First-principles data

When TiNb3C4 in Cmmm is calculated with DFT (r2SCAN), the bulk elastic modulus is 300 GPa. When N2 Pr1 Th1 in P4/mmm, No. 123 is calculated with DFT (r2SCAN), the bulk elastic modulus is 167 GPa. We ran DFT (r2SCAN) on Ni1 Sn1 in P6_3/mmc, No. 194 and found that its bulk elastic modulus is 126 GPa. We ran DFT (r2SCAN) on cobalt titanium trioxide in R-3, No. 148 and found that its bulk elastic modulus is 197 GPa. When Na4Ti5O12 in P-3 is calculated with DFT (r2SCAN), the bulk elastic modulus is 147 GPa. We ran r2SCAN+rVV10 on Bi1 O3 Zn1 in R3, No. 146 and found that its bulk elastic modulus is 137 GPa. We ran DFT (r2SCAN) on Hf4BN2 in Cmcm and found that its bulk elastic modulus is 219 GPa. We ran r2SCAN+rVV10 on Cu2MgSiTe4 in I-4 and found that its bulk elastic modulus is 54 GPa. When TiRh2Sn2 in P-3m1 is calculated with DFT (r2SCAN), the bulk elastic modulus is 151 GPa. When inverse perovskite LiSrH3 in Pm-3m is calculated with DFT (r2SCAN), the bulk elastic modulus is 44 GPa. We ran DFT (r2SCAN) on Ag3 Ca2 Ga1 in Cm, No. 8 and found that its bulk elastic modulus is 56 GPa. When Gd1 I1 Te1 in Pmmn, No. 59 is calculated with DFT (r2SCAN), the bulk elastic modulus is 14 GPa.